Simulation summary

## ordered Zr₀.₂₅Ti₀.₇₅O₂ (#21)
HSE06 hybrid DFT results
theoretical energy gap: 3.74 eV

## TaNb₃WC₅ (#160)
DFT (PBE) results
theoretical energy gap: 0.00 eV